Calculated properties

[r²SCAN] orthorhombic YNi₂Si (Pnma), Heᵢ: He binding energy (one added atom) = -2.08 eV, partial atomic volume of a single added He atom = 6.0 Å³, M_tot(host cell + one He atom) − M_tot(host cell) = 0.00 μB
[r²SCAN] tetragonal Nb₅GaSn₂ (I4/mcm), Heᵢ: He binding energy (one added atom) = -3.32 eV, partial atomic volume of a single added He atom = 7.2 Å³, M_tot(host cell + one He atom) − M_tot(host cell) = 0.00 μB
[r²SCAN] Ti5Sn3 (P63/mcm), interstitial He: He binding energy (one added atom) = -1.84 eV, partial atomic volume of a single added He atom = 7.7 Å³, M_tot(host cell + one He atom) − M_tot(host cell) = 3.15 μB
[r²SCAN] NbNiGe (Pnma), interstitial He: He binding energy (one added atom) = -3.83 eV, partial atomic volume of a single added He atom = 7.8 Å³, M_tot(host cell + one He atom) − M_tot(host cell) = 0.00 μB